Simulation summary

| Crystal | Space group | System | Method | Shortest O-Zr distance [Å] | Distance of O from the nearest ideal C site (a vacated one) [Å] | Distance of O from the nearest vacated Zr site [Å] |
|---|---|---|---|---|---|---|
| zirconium(IV) carbide (ZrC) | Fm$\bar{3}$m | O trapped at a vacancy of Zr, O next to 5 Zr, host C displaced off the lattice sites | r2SCAN | 2.21 | 0.21 | 2.6 |